Computed values

bixbyite indium(III) oxide, Mg_In center, charge 0, spin 1/2, on the In site with 6 O at a mean 2.19 Å, about C2 symmetry, nucleus: O with 1 Mg at 2.09 Å and 3 In at 2.22 to 2.49 Å, with the most spin, mean of 2 alike by HSE06 (remark: a lower, rearranged state exists) -> l = 1 component of the spin population in the atom's PAW sphere 0.398 electrons
sinoite (disilicon dinitride oxide), V_N center, charge 0, spin 1/2, about C1 symmetry, nucleus: O with 2 Si at 1.63 to 1.64 Å, 3.88 Å from the atom with the most spin by HSE06 (remark: a lower, rearranged state exists; the state is in doubt) -> l = 1 component of the spin population in the atom's PAW sphere 0.009 electrons
α-quartz SiO2 (P3221), interstitial Cu, charge 0, spin 1/2, about C2 symmetry, nucleus: O with 2 Si at 1.62 Å, 4.57 Å from the atom with the most spin, mean of 2 alike by HSE06 (remark: this charge is never the stable one) -> l = 1 component of the spin population in the atom's PAW sphere 0.004 electrons
monoclinic zirconium dioxide (P2₁/c), La_Zr center, charge +2, spin 3/2, about C1 symmetry, nucleus: O with 1 O at 2.10 Å and 4 Zr at 2.22 to 2.45 Å, 7.07 Å from the atom with the most spin by HSE06 (remark: a lower, rearranged state exists) -> l = 1 component of the spin population in the atom's PAW sphere 0.391 electrons
wurtzite ZnO (P63mc), N on O's site next to interstitial H, charge +1, spin 1/2, about Cs symmetry, nucleus: O with 4 Zn at 1.96 to 1.98 Å, 3.22 Å from the atom with the most spin, mean of 2 alike by HSE06 -> l = 1 component of the spin population in the atom's PAW sphere 0.018 electrons
monoclinic hafnia (P2₁/c), Cu_Hf center, charge +1, spin 1, about C1 symmetry, nucleus: O with 3 Hf at 2.03 to 2.17 Å, 2.82 Å from the atom with the most spin by HSE06 (remark: a lower, rearranged state exists; the ground state is unsure) -> l = 1 component of the spin population in the atom's PAW sphere 0.025 electrons
β-Si3N4 (P63/m), Zn on Si's site, charge 0, spin 1, about Cs symmetry, nucleus: N with 3 Si at 1.73 to 1.76 Å, 2.84 Å from the atom with the most spin, mean of 2 alike by HSE06 -> l = 1 component of the spin population in the atom's PAW sphere 0.055 electrons
gallium nitride (GaN), (Al_Ga–Nᵢ) defect complex, charge +1, spin 1, about Cs symmetry, nucleus: N with 1 N at 1.26 Å and 2 Ga at 1.96 Å, part of the defect and with the most spin by HSE06 -> l = 1 component of the spin population in the atom's PAW sphere 0.553 electrons
IGZO (InGaZnO₄) (P2/m), (Mg_Zn–Zn_Ga) defect complex, Ga and Zn ordered in rows, charge 0, spin 1/2, about C1 symmetry, nucleus: O with 1 Ga at 1.94 Å, 1 Mg at 2.04 Å and 1 Zn at 2.08 Å, with the most spin by HSE06 -> l = 1 component of the spin population in the atom's PAW sphere 0.641 electrons
alpha-aluminum oxide (R3̄c), (C_Al–N_O) defect complex, charge +1, spin 1/2, about C1 symmetry, nucleus: O with 3 Al at 1.80 to 1.93 Å, 2.49 Å from the atom with the most spin by HSE06 (remark: this charge is never the stable one) -> l = 1 component of the spin population in the atom's PAW sphere 0.192 electrons
hexagonal boron nitride, (V_N–Hᵢ) defect complex, at the measured lattice, charge +1, spin 1/2, about Cs symmetry, nucleus: N with 3 B at 1.39 to 1.47 Å, 1.39 Å from the atom with the most spin, mean of 2 alike by HSE06 (remark: this charge is never the stable one) -> l = 1 component of the spin population in the atom's PAW sphere 0.015 electrons
HZO (HfZrO₄) (Pc), (Al_Hf–V_O) defect complex, polar orthorhombic phase, Hf and Zr in alternate (001) planes, charge 0, spin 1/2, on the O site with 2 Hf and 2 Zr at a mean 2.19 Å, about C1 symmetry, nucleus: O with 2 Hf at 2.14 to 2.21 Å and 2 Zr at 2.14 to 2.26 Å, 2.21 Å from the atom with the most spin by HSE06 -> l = 1 component of the spin population in the atom's PAW sphere 0.011 electrons
β-gallium(III) oxide (C2/m), Nᵢ center, charge 0, spin 1/2, about C1 symmetry, nucleus: O with 3 Ga at 1.83 to 1.97 Å, 3.63 Å from the atom with the most spin by HSE06 -> l = 1 component of the spin population in the atom's PAW sphere 0.009 electrons
MgO (Fm-3m), vacancy of O next to a vacancy of O, charge +1, spin 1/2, about D2h symmetry, nucleus: O with 6 Mg at 2.09 to 2.13 Å, 2.09 Å from the atom with the most spin, mean of 8 alike by HSE06 -> l = 1 component of the spin population in the atom's PAW sphere 0.010 electrons
aluminum nitride (AlN), P_N center, charge +1, spin 1/2, about C3v symmetry, nucleus: N with 4 Al at 1.85 to 1.91 Å, 3.11 Å from the atom with the most spin, mean of 3 alike by HSE06 -> l = 1 component of the spin population in the atom's PAW sphere 0.047 electrons
A-type lanthana, V_La center, charge -2, spin 1/2, about Cs symmetry, nucleus: O with 4 La at 2.36 to 2.55 Å and 1 O at 2.41 Å, part of the defect, 2.41 Å from the atom with the most spin by HSE06 (remark: this charge is never the stable one; the state is in doubt) -> l = 1 component of the spin population in the atom's PAW sphere 0.250 electrons